DFT results

B3LYP-D4/C-PCM run on the third intermediate in the aqueous cleavage of the Si-N bond of Si(NH2)2(OH)-NHSiH3 (a cluster model of silicon nitride) by HF with acetic acid, 3 further explicit waters, etchant at 1 mol/L, its parts already together, associative path; at this point: adduct finished: Si-N distance (bond to the leaving group) = 1.775 Å, Si-F distance (new bond) = 1.725 Å, angle between the new bond and the bond to the leaving group = 90 degrees
r²SCAN ΔSCF run on amorphous In-Ga-Zn oxide (In:Ga:Zn = 1:3:6), Zn atom (neighbours O at 1.96, 1.98, 2.01 and 2.05 Å; nearest metal Zn at 3.05 Å; 2.05 Å from the defect) at an O vacancy (charge +2; the missing O was bonded to 1 Ga and 3 Zn; nearest metals Zn at 2.1 Å, Zn at 2.4 Å, Ga at 2.5 Å, Ga at 2.9 Å and Zn at 3.2 Å) (remark: not checked against measurements; a learned potential made the glass; the structure isn't a minimum in HSE06; includes a lasting rearrangement of the glass; without the cell's charged background, about 0.2 eV higher per unit of positive charge) finished: core-level Zn 2p binding-energy shift (relative to its element's mean in the defect-free film) = 0.09 eV
LAK ΔSCF on r²SCAN geometries run on a-InGaZnO4 at a low density of 4.75 g/cm³, Zn atom (neighbours O at 1.92 and 1.94 Å; H at 1.53 Å; nearest metal Zn at 2.87 Å; 1.53 Å from the defect) at an O vacancy holding one H (charge -1; as H on metal; the missing O was bonded to 2 In and 1 Zn; nearest metals In at 1.4 Å, In at 2.4 Å, Zn at 2.6 Å, Ga at 3.1 Å and In at 3.7 Å) (remark: not checked against measurements; a learned potential made the glass; metals trap two of the electrons, and in HSE06 such forms are almost never as stable as charge +1; without the cell's charged background, about 0.2 eV higher per unit of positive charge) finished: core-level Zn 2p binding-energy shift (relative to its element's mean in the defect-free film) = -0.80 eV
ωB97M-V//ωB97X-D3(BJ) run on gas-phase dissociative electron attachment e⁻ + HfCp2(OMe) → HfCp2⁻ + OCH3 (remark: not checked against measurements) finished: thermochemical threshold energy at 0 K = 4.97 eV
RPBE on r²SCAN geometries run on molybdenum mononitride (Pnma, #62), Al impurity, rich limits set by the pure elements or spontaneous vacancies, ignoring other compounds (remark: not checked against measurements; the perfect host can distort, which makes this less sure; this route is in doubt) finished: equilibrium activation energy of diffusion as an interstitial, from its most stable site (Mo-rich) = 8.54 eV, equilibrium activation energy of diffusion as an interstitial, from its most stable site (N-rich) = 8.98 eV
HSE06-D3(BJ)//r²SCAN+rVV10 run on H-covered 4H-SiC(0001) with bilayer steps, apart from the reacting sites, reaction CH3* + H* → CH2* + H2(g) (elimination from an adsorbed fragment; the group's H leaves with the other site's H, and its C atom bonds to that site) at an atom of a step's edge and a top atom bonded to it (C-CH3 and Si-H), 2.62 nm² cell (remark: not checked against measurements) finished: reaction energy (to the separated products) = 2.44 eV, reaction energy (to the adsorbed products, before desorption) = 2.38 eV, desorption energy of the gaseous product = 0.06 eV
r²SCAN+rVV10 with HSE06 band edges run on 2H-molybdenum(IV) selenide (P63/mmc, #194), Hf_Mo, in the growth that favours it most, with chemical potentials relative to the elements of -2.36 eV for Hf and 0 eV for Mo (remark: not checked against measurements) finished: formation energy with Fermi level at valence band top (charge -1) = 1.95 eV, formation energy with Fermi level at valence band top (charge -2) = 2.68 eV, formation energy with Fermi level in mid gap = 1.26 eV
DD-PBE0 run on an interstitial N2 molecule in amorphous In-Ga-Zn oxide (In:Ga:Zn = 2:1:1), at a site beside a void where it rests at charge 0 as an N2 molecule, with N bonded to Zn at 2.40 Å, and N bonded to no metal, Fermi level at the conduction band minimum, against N2 gas (remark: a learned potential made the glass; not checked against measurements; without dispersion; one site in one model) finished: formation energy (charge 0) = 1.63 eV
r²SCAN+rVV10 run on antipolar Pbca phase of Hf0.5Zr0.5O2 with 6.25% of the cations replaced by La, another 6.25% by Al and 3.12% of the O atoms removed for charge compensation, stress-free, one quasi-random Hf14Zr14La2Al2O62 cell finished: effective coordination number of La = 6.8, mean bond length of La = 2.410 Å, effective coordination number of Hf = 6.6, mean bond length of Hf = 2.127 Å, effective coordination number of Zr = 6.5, mean bond length of Zr = 2.139 Å
r²SCAN ΔSCF run on gallium mononitride, B_Ga–V_Ga, charge -3, atom: N with 3 Ga at 1.84 to 1.85 Å, 2.1 Å from the defect (remark: such values missed their lab check) finished: core-level N 1s binding-energy shift (relative to the perfect crystal) = -2.54 eV, initial-state part of the N 1s shift (relative to the perfect crystal) = -2.60 eV, final-state (screening) part of the N 1s shift (relative to the perfect crystal) = 0.06 eV
PBE0-D3(BJ)//ωB97X-D3(BJ) run on gaseous AlH2(NiPr2), name: (diisopropylamido)dihydridoaluminium finished: vertical ionization energy = 7.96 eV
r²SCAN+rVV10 run on zinc-blende InP (F-43m), interstitial Al finished: Bader charge of the Al atom (defect charge +3) = 2.18 e, Bader charge of the Al atom (defect charge +2) = 1.97 e, Bader charge of the Al atom (defect charge +1) = 1.76 e
r²SCAN + a Boltzmann size-effect model run on C15 Al2Ca, (001) top surface, current along [110], single crystal with fully diffuse surfaces (remark: not checked against measurements; its bulk resistivity comes from a calculation that missed its lab check) finished: thin-film resistivity at 295 K (5 nm thick) = 20.2 μΩ cm, thin-film resistivity at 295 K (10 nm thick) = 15.6 μΩ cm, thin-film resistivity at 295 K (20 nm thick) = 12.8 μΩ cm
transition-state theory on r²SCAN+rVV10 run on clean Mo(110) surface, reaction Mo-[C5H13O2Si]* + MoO2Cl2 → Mo-MoOCl2(O[C5H13O2Si])* at a full inhibitor layer of trimethoxy(propyl)silane (bound by Si(nPr)(OMe)3 → SiC5H13O2* + CH2O* + ½ H2; 2.0 per nm²), 1.54 nm² cell, gas at 10 Pa (remark: not checked against measurements; from a constrained structure, not a true saddle; the adsorbed precursor is ionized, so this holds only at about one per cell; the top may be a constrained point on the way into the layer; with estimated vibrations) finished: log10 of the prefactor of the reaction from the adsorbed state in s⁻¹ (400 °C) = 12.2, log10 of the rate constant of the reaction from the adsorbed state in s⁻¹ (400 °C) = 9.3
TASK on r²SCAN geometries run on 3C-SiC (space group F-43m) doped with 1.5×10²¹ cm⁻³ Sn occupying 3.12% of the C sites, periodic array of neutral dopants, at the undoped r2SCAN lattice, no spin-orbit coupling (remark: not checked against measurements) finished: number of free carriers per dopant in the host's bands = 0.00
LC-ωPBE-D3(BJ)/SMD//B3LYP-D4 with no outer waters and a literature proton hydration energy run on reaction [VOF2(HF)(H2O)2]⁺(aq) ⇌ [VOF3(H2O)2](aq) + H⁺(aq) (remark: the same calculation in ωB97M-V/SMD missed its lab check; the method's mean absolute error on like measurements is 4.1 log units) finished: pKa at 25 °C = -17.6
r²SCAN run on amorphous GaZnO_x (Ga/Zn = 1/1), Ga atom (bonded to 4 O; 3.99 Å from the defect) at interstitial H (charge +1; as a hydroxyl; nearest metals Zn at 2.3 Å, Zn at 2.4 Å, Zn at 2.5 Å, Zn at 2.8 Å and Zn at 3.2 Å) (remark: not checked against measurements; a learned potential made the glass; without the cell's charged background, about 0.2 eV higher per unit of positive charge; with the core hole its sign may differ) finished: initial-state Ga 1s binding-energy shift (relative to its element's mean in the defect-free film) = -0.19 eV, initial-state Ga 1s binding-energy shift (relative to the same atom without the defect) = 0.12 eV
r²SCAN run on O-site N in amorphous In-Ga mixed oxide ([In]:[Ga] = 1:5), charge 0, with N bonded to Ga at 1.87 Å, Ga at 1.89 Å, In at 2.14 Å (remark: a learned potential made the glass) finished: Bader charge of that N = -1.13 e
HSE06-D3(BJ)//r²SCAN+rVV10 with a ωB97M-V cluster correction run on otherwise Br-saturated Si(001)(2×1), reaction SiH2Cl2(g) → SiHCl2* + H* (dissociative adsorption) at the two atoms of one dimer (bare Si and bare Si), 2.36 nm² cell (remark: not checked against measurements) finished: adsorption energy before reaction (negative if bound) = -0.83 eV, reaction energy (from the separated reactants to the product) = -2.29 eV
r²SCAN run on zb-Al0.83Sc0.17N:Y with Y on 4.17% of cation sites, stress-free, one quasi-random Al38Sc8Y2N48 cell (remark: not checked against measurements) finished: energy relative to the wurtzite phase = 83.1 meV per formula unit
rev-vdW-DF2//r²SCAN+rVV10 run on initially bare wurtzite ZnO(10-10), after replacing 0.7 O per nm² by 2 F each, reaction O(surface) + F2(g) → 2 F(surface) + 1/2 O2(g), 1.34 nm² cell (remark: not checked against measurements) finished: mean reaction energy (from zero up to this coverage) = -4.46 eV
binary-encounter-Bethe (BEB) theory on Hartree-Fock orbitals with an ωB97M-V threshold run on gaseous InO, name: indium monoxide (remark: not checked against measurements) finished: electron-impact ionization rate coefficient (Maxwellian electrons, kT = 2 eV) = 2.6e-16 m³/s, electron-impact ionization rate coefficient (Maxwellian electrons, kT = 3 eV) = 1.7e-15 m³/s, electron-impact ionization rate coefficient (Maxwellian electrons, kT = 5 eV) = 9.1e-15 m³/s, electron-impact ionization rate coefficient (Maxwellian electrons, kT = 10 eV) = 4.1e-14 m³/s
rev-vdW-DF2 run on SiH4* dissociation to SiH3* and H* on the Ni/Si-terminated NiSi(111) surface with 2.6 preadsorbed Si atoms per nm², 1.16 nm² cell (remark: this method missed its lab check on clean surfaces' barriers) finished: activation barrier from the adsorbed reactant = 0.29 eV, reverse activation barrier from the separately adsorbed products = 1.03 eV, energy of the transition state relative to the gas-phase reactant = 0.06 eV
RPBE on r²SCAN geometries run on Re interstitial in a-Ti37Al27C36, relaxed from the largest voids, mean over sites (remark: the same calculation in r2SCAN missed its lab check; a learned potential made the glass; single hops understate the barrier to diffusion) finished: barrier of the easiest single hop = 1.21 eV, solution energy at the easiest hop's saddle (against bulk Re) = 1.31 eV